First-principles data

| Crystal | System | Functional | Remark | Surface formation energy [J/m²] |
|---|---|---|---|---|
| NaCl-type SrTe(110) surface | slab thickness = 7.0 Å | PBE | doubtful: it includes the strain energy of another functional's geometry | 0.61 |